SiGe (F-43m) at a substitutional C doping level of 8.7×10²⁰ cm⁻³ (Ge-site dopant fraction x = 3.7%), ordered alloy, periodically repeated neutral dopants, lattice constants fixed at the undoped r2SCAN values, no SOC; TASK on r²SCAN geometries (remark: not checked against measurements); calculated host Eg without dopants 1.106 eV
alpha-quartz SiO2 (space group P3221), F on O's site, charge -1, atom: Si with 3 O at 1.67 to 1.74 Å, 1 F at 1.72 Å and 1 Si at 2.41 Å, 1.2 Å from the defect; HSE06 ΔSCF on r²SCAN geometries (remark: such values missed their lab check; the frozen core may make Si's shifts 10 to 20% too large); change in silicon 2p binding energy from its perfect-crystal value -1.89 eV
diamond-cubic Ge (space group Fd-3m), Si on Ge's site, neutral; PBEsol (partly with r²SCAN force constants) + T-matrix and Boltzmann transport (remark: the same calculation in r2SCAN missed its lab check; the host's gap nearly or wholly closes in this functional); κL at 300 K with 1 × 10¹⁷ defects/cm³ 49.9 W/mK; lattice thermal conductivity κL (300 K, 1e18 defects/cm³) 49.9 W/mK; κL at 300 K with 1 × 10¹⁹ defects/cm³ 49.3 W/mK; phonon thermal conductivity at 300 K and a defect density of 1 × 10²⁰ cm⁻³ 45.1 W/mK; 300 K lattice thermal conductivity at a defect density of 1E21 cm-3 30.4 W/mK
amorphous InGaZnO4 (cooled at 270 K/ps), In atom (bonded to 5 O; to 6 O without the defect; 3.95 Å from the defect) at an O vacancy holding two H (charge +2; as one H on metal and a hydroxyl; the missing O was bonded to 1 In, 1 Ga and 2 Zn; nearest metals Ga at 1.8 Å, Zn at 2.1 Å, In at 2.3 Å, Zn at 2.5 Å and Zn at 3.3 Å); LAK on r²SCAN geometries (remark: such values missed their lab check, which had only other elements; a learned potential made the glass); ¹¹⁵In nuclear quadrupole coupling constant (C_Q) -313 MHz
Cu2O(100) surface bearing 5.6 bridging OH groups per nm², representing the native oxide of copper, reaction RuO4 → RuO3* + O*, 1.43 nm² supercell, gas pressure 10 Pa; transition-state theory on optB88-vdW//r²SCAN+rVV10 (remark: r2SCAN+rVV10 missed its lab check on sticking probabilities; a lower path may exist; a spin crossing wasn't calculated; a structure isn't fully relaxed; an electron probably moves on adsorption; its electronic state is in doubt; with estimated vibrations); log10 of the surface reaction rate constant relative to the adsorbed state, k in s⁻¹, T = 250 °C 2.1
free-standing (110)-cut slab of CaF₂-type CeO2 (Fm-3m) containing 8 cation planes, 1 H2O(ads) per side per cell, cell area 42 Å²; r²SCAN+rVV10 (remark: the same calculation in HSE06 missed its lab check; sensitive to the arrangement of H; the k-mesh can miss a band edge); depth of the bulk valence band maximum below the higher of the two surface vacuum levels 6.40 eV; bulk-referenced ionization potential on the side with the lower vacuum level 6.35 eV
P21/c ZrO2 with 18.8% of the cations replaced by Ge, no applied stress, one SQS realization with cell contents Zr26Ge6O64; DFT (PBEsol) (remark: not checked against measurements; the monoclinic phase is strongly distorted); mean electronic dielectric constant 5.20
Si, Pt on a lattice site, net spin moment: 0 μB for charge 0, 1 μB for charge -1; DD-r²SCAN (remark: the spin is unsure); (0/−) acceptor level above the valence band 0.86 eV; (0/−) acceptor level below the conduction band 0.29 eV; vs measured: Si (Fd-3m): defect level above the valence band 0.34 eV (for Pt, acceptor, assignment uncertain), defect level below the conduction band 0.23 eV (for Pt, acceptor -/0, substitutional)
Ge:Hf0.5Zr0.5O2 in the antipolar Pbca phase, 6.25 cation% Ge, in-plane lattice fixed to the polar phase's (001) plane at 0% biaxial strain, most stable orientation of this phase, one Hf15Zr15Ge2O64 special quasirandom structure; r²SCAN+rVV10 (remark: not checked against measurements); shortest edge length of the pseudo-cubic unit cell 4.987 angstrom; intermediate pseudocubic lattice constant 5.018 angstrom; pseudocubic long-axis length 5.278 angstrom
a single O adatom on Ta(110); transition-state theory on RPBE with r²SCAN+rVV10's prefactor (remark: the same calculation in r2SCAN+rVV10 missed its lab check on barriers); hopping rate per path in the easiest direction at 25 °C 180000 s⁻¹; hopping rate per path in the easiest direction at 100 °C 6e+06 s⁻¹; hopping rate per path in the easiest direction at 250 °C 3.4e+08 s⁻¹; hopping rate per path in the easiest direction at 400 °C 3.1e+09 s⁻¹
Sn4As3 (space group R-3m), r2SCAN lattice parameters and atomic positions; PBEsol + Boltzmann transport with a constant mean free path (remark: not checked against measurements; without dispersion, so weakly bound layers or chains may lie too far apart); relative resistivity change in a transverse magnetic field (orbital effect, averaged over three axes, B times mean free path of 100 T nm) 4.9 %; relative resistivity change in a transverse magnetic field (orbital effect, averaged over three axes, B times mean free path of 1000 T nm) 100 %; longitudinal orbital MR ratio [ρ(B) − ρ(0)]/ρ(0) at Bℓ = 100 T nm, three-axis mean 2.7 %; longitudinal orbital MR ratio [ρ(B) − ρ(0)]/ρ(0) at Bℓ = 1000 T nm, three-axis mean 49 %
reaction CCHC* → CHC* + C* on Si-terminated HfSi(210) (axes b < c < a); rev-vdW-DF2; dTS(C–C) of the breaking bond 2.54 angstrom; abs(ν_imag) at the TS, rigid slab 146 cm⁻¹; total net Bader charge of the adsorbed species in the TS geometry -3.01 e; ZPE difference between transition state and initial state -0.08 eV
AlN(10-10) surface with each top-layer Al capped by one NH2 and each top-layer N by one H, band of the wag of NH2 bonded to Al (mixed with the torsion of NH2 bonded to Al; 5 modes per cell) at the reacting site before the step N-H* + MoO2Cl2 → N-MoO2Cl* + HCl, cell area 0.9 nm²; DFT (PBEsol) (remark: not checked against measurements; less sure, as it couples to atoms that were held; rough, from few k-points); infrared band strength per cell, summed over the two in-plane axes 250 km/mol
bare NiSi(010), in the setting Pnma, whose b is the shortest axis, surface Ni atom (bonded to 4 Si, and to Cl and W of the adsorbate; 0.3 Å above the adsorbate-free surface's top heavy atom) beside intact adsorbed WOCl4, coverage 0.89 per nm²; r²SCAN ΔSCF on r²SCAN+rVV10 geometries (remark: its lab check passed, but had no case like this; the thin slab distorts; the surface is metastable, as it has a lower form; at best metastable, as a reacted form is lower); Ni 2p3/2 core-level shift with respect to the substrate line -0.72 eV; initial-state contribution to the Ni 2p3/2 core-level shift relative to the substrate peak -0.64 eV; screening component of the substrate-referenced nickel 2p3/2 binding-energy shift -0.08 eV
cation-codoped polar orthorhombic HfO2 containing Y (3.12% of cation sites) and Nb (3.12% of cation sites), zero stress, single Hf30YNbO64 SQS, single domain, axis 1 ∥ long axis, axis 3 ∥ P (fluorite reference); DFT (PBEsol) (remark: not checked against measurements); e33 -1.35 C/m2; e31 -1.64 C/m2; e32 -1.44 C/m2; e15 -0.24 C/m2; e24 0.71 C/m2
β-Si3N4(10-10) terminated with 4.5 NH2 and 4.5 NH groups per nm², reaction N-H* + HfCl4 → N-HfCl3* + HCl (first ligand exchange), 1.32 nm² surface cell; r²SCAN+rVV10; zero-point vibrational contribution to the activation energy out of the adsorbed precursor state -0.02 eV; zero-point vibrational contribution to the energy of the activated complex, relative to the separated reactants 0.01 eV; zero-point energy correction to the adsorption energy before reaction 0.03 eV; zero-point vibrational energy (ZPVE) correction to the reaction energy between separated reactants and separated products -0.16 eV
second transition state in the aqueous oxidation of the Si-Ge bond of SiH2(OH)-GeH3 (a cluster model of SiGe) by HO2⁻, 3 further explicit waters, etchant at 1 mol/L, multistep oxidation; at this point: Ge-O forms, Si-Ge breaks, O-O breaks and H transfer; ωB97M-V/SMD//B3LYP-D4; Wiberg bond index of the Si–Ge bond to the leaving group 0.61; IAO charge on the central Si atom 1.10 e; leaving Ge atom charge (IAO) 0.06 e
wurtzite GaN with La on 33.3% of the cation sites, (0001) film at -2% biaxial strain, one quasi-random Ga32La16N48 cell, single domain; r²SCAN+rVV10 (remark: this method missed its lab check; functionals disagree widely); effective piezoelectric coefficient d33,f of a clamped film along the film normal 1.13 pm/V
CH3CHCH3(ads) on the mixed Si–Ti termination of C54-TiSi2(131) (unit cell edges a < b < c); optB88-vdW//rev-vdW-DF2 (remark: the same calculation in rev-vdW-DF2 missed its lab check); energy of formation from CH4(g) and H2(g) 1.13 eV
aqueous cleavage of the In-O bond of In(OH)2(H2O)-OSn(OH)3 (a cluster model of an oxide of In, Ga, Zn or Sn, such as IGZO or ITO) by HF2⁻, extra explicit waters: 3, etchant: 1 M, path: new group binds to the metal first; r²SCAN-D4/SMD//B3LYP-D4 (remark: this method missed its lab check; the change with temperature is unreliable; rough, as its top isn't a saddle; the metal has fewer neighbors than in many solids, so may react far more easily than its film; the metal may hold too few waters; ωB97M-V's barriers on metals are below measured ones; forms with a further bridge, which can be much lower, were left out); log10 of the Eyring rate constant per bond (s⁻¹) at 80 °C and 1 M etchant 8.3
pair of neutral Lu and Tl atoms in vacuum, lowest state found, referenced to the free atoms; scalar-relativistic Hartree-Fock (remark: not checked against measurements); interaction energy at a separation of 0.45 Å 7623.9 eV; interaction energy at a separation of 0.5 Å 5360.1 eV; interaction energy at a separation of 0.6 Å 2723.3 eV; interaction energy at a separation of 0.7 Å 1501.1 eV; interaction energy at a separation of 0.8 Å 866.9 eV; interaction energy at a separation of 0.9 Å 519.1 eV
aqueous equilibrium [Fe(CN)4(H2O)2]⁻ + CN⁻ ⇌ [Fe(CN)5(H2O)]²⁻ + H2O, ligand, in any protonation state: cyanide; LC-ωPBE-D3(BJ)/SMD//B3LYP-D4 with no outer waters (remark: the same calculation in ωB97M-V/SMD missed its lab check; the method's mean absolute error on like measurements is 8.8 log units); log K for binding at 25 °C 16.6
coincidence interface of Si-terminated CoSi2(111) with Al-terminated α-Al2O3(0001), surface cell ratio 7:4, misorientation 19.1°, ε1 = 4.5% and ε2 = 4.5% in Al2O3; r²SCAN+rVV10 (remark: not checked against measurements; an idealized interface; the partner is strained, as a thick film wouldn't be); work of separation between the interfacial CoSi2 layer and the rest of the CoSi2 3.65 J/m²
amorphous 3:1:1 indium-gallium-zinc oxide, O atom (bonded to 2 In and 2 Zn; 2.67 Å from the defect) at an O vacancy (charge 0; the missing O was bonded to 2 In and 1 Zn; nearest metals In at 1.7 Å, Zn at 1.8 Å, In at 1.9 Å, In at 3.3 Å and Zn at 3.3 Å); LAK on r²SCAN geometries (remark: such values missed their lab check; a learned potential made the glass; it may ionize in a larger cell; includes a lasting rearrangement of the glass); nuclear quadrupole coupling constant C_Q of ¹⁷O -2.36 MHz
gaseous Si(vinyl)F3, name: trifluoro(vinyl)silane; binary-encounter-Bethe (BEB) theory on Hartree-Fock orbitals with an ωB97M-V threshold (remark: not checked against measurements); total EI cross section (100 eV) 8.93 Å²; total EI cross section (200 eV) 7.82 Å²; total EI cross section (500 eV) 4.97 Å²; total EI cross section (1000 eV) 3.12 Å²
gas-phase reaction SiH3I → SiH2 + HI; transition-state theory on PBE0-D3(BJ) (remark: not checked against measurements; the saddle lies below the separated products); log10 k∞ (s⁻¹) at 200 °C -17.5; log10 k∞ (s⁻¹) at 300 °C -11.4; log10 k∞ (s⁻¹) at 400 °C -7.2
bare TiN(100) versus methylated amorphous SiO2 (a model of SiOCH), with 2.8 Si-CH3 and 1.4 OH per nm², initial uptake of TiCl4 with no inhibitor, precursor gas at 10 Pa; transition-state theory on optB88-vdW//r²SCAN+rVV10 (no better than guessing on published processes) (remark: r2SCAN+rVV10 missed its lab check on sticking probabilities; first steps on ideal surfaces, not a film's selectivity; one patch of a glass that a learned potential made; the slab may have a lower form; this approach missed its lab check on selectivity; uptake on TiN(100) may be too high); log10 of the uptake rate ratio, TiN(100) versus SiOCH, 150 °C 2.6; log10 of the uptake rate ratio, TiN(100) versus SiOCH, 250 °C 2.9; log10 of the uptake rate ratio, TiN(100) versus SiOCH, 350 °C 3.1
α-Al2O3, Sn atom occupying an Al lattice site, q = -1, defect density 1×10²⁰ cm⁻³, without phonon-carrier scattering, orientational average; HSE06 (partly with r²SCAN force constants) + T-matrix and Boltzmann transport (remark: the same calculation in r2SCAN missed its lab check on dopants that give free carriers; the defect's scattering is probably a little low; may not be converged in the phonon mesh); lattice thermal conductivity κL at 200 K 39.4 W/mK; lattice thermal conductivity κL at 400 K 19.3 W/mK; lattice thermal conductivity κL at 600 K 13.5 W/mK
single Al_Si defect 1.9 Å beneath the Si-terminated PtSi(011) surface, axis convention b < a < c; RPBE on rescaled rev-vdW-DF2 geometries (remark: the same calculation in rev-vdW-DF2 missed its lab check on pure metals); formation energy of substitutional Al on the Si site (referenced to the elemental solids) -0.54 eV; energy of the impurity at this site relative to the same kind of site 5.1 Å deep (negative means more stable here) 0.26 eV
ZnO, Nb atom occupying a Zn lattice site, q = +3, defect density 1×10²⁰ cm⁻³, without phonon-carrier scattering, orientational average; PBEsol (partly with r²SCAN force constants) + T-matrix and Boltzmann transport (remark: the same calculation in r2SCAN missed its lab check on dopants that give free carriers; the defect's scattering is probably a little low; the change in the bonds probably reaches beyond the atoms calculated); lattice thermal conductivity κL at 300 K including only the force-constant perturbation of the defect 24.3 W/mK
Hf0.5Zr0.5O2:Gd,Nb (12.5 and 12.5 cat%, respectively) in the monoclinic P21/c phase, no applied stress, one SQS realization with cell contents Hf12Zr12Gd4Nb4O64; r²SCAN+rVV10 (remark: not checked against measurements); shortest edge length of the pseudo-cubic unit cell 5.127 angstrom; intermediate pseudocubic lattice constant 5.247 angstrom; pseudocubic long-axis length 5.279 angstrom
In–Sb bond cleavage in InCl2(H2O)-SbH2 (a cluster model of InSb) by OH⁻ in aqueous solution, explicit solvation by 3 extra waters, 1 molar etchant, hydrolytic mechanism; ωB97M-V/SMD//B3LYP-D4 (remark: this method missed its lab check; no saddle was found, so a constrained structure stands in for it; includes the metal's uptake of water; the metal may hold too few waters); electronic energy of the first transition state relative to the separated reactants (In-Sb breaks) -4.2 kJ/mol